Calculated properties

PBE0-D3(BJ)/SMD//B3LYP-D4 with 12 explicit outer waters run on ligand substitution [Fe(H2O)6]³⁺ + C6H5O3⁻ → [Fe(C6H5O3)(H2O)4]²⁺ + 2 H2O in water, ligand, in any protonation state: maltolate (remark: the same calculation in ωB97M-V/SMD missed its lab check; the method's mean absolute error on like measurements is 2.2 log units) finished: log10 K_assoc at T = 25 °C = 15.0
ωB97M-V/SMD//B3LYP-D4 with no outer waters run on the aqueous equilibrium [Ga(C2H7NO)(H2O)4]³⁺ + C2H7NO ⇌ [Ga(C2H7NO)(C2H8NO)(OH)(H2O)2]³⁺ + H2O, ligand, in any protonation state: ethanolamine (remark: this method missed its lab check; the method's mean absolute error on like measurements is 8.1 log units) finished: log10 K_assoc at T = 25 °C = 9.2, standard-state reaction Gibbs free energy (25 °C) = -52.7 kJ mol⁻¹
DLPNO-CCSD(T)/CBS//B3LYP-D4 plus ωB97M-V/SMD solvation with no outer waters run on the aqueous equilibrium [InCl3(H2O)3] + Cl⁻ ⇌ [InCl4(H2O)2]⁻ + H2O (remark: the same calculation in ωB97M-V/SMD missed its lab check; the method's mean absolute error on like measurements is 9.5 log units) finished: log10 K_assoc at T = 25 °C = 8.8
ωB97M-V/C-PCM//B3LYP-D4 with no outer waters run on reaction [Ba(H2O)9]²⁺ + C2H4NO2⁻ ⇌ [Ba(C2H4NO2)(H2O)8]⁺ + H2O in aqueous solution, ligand, in any protonation state: glycinate (remark: the same calculation in ωB97M-V/SMD missed its lab check) finished: log10 K_assoc at T = 25 °C = 6.0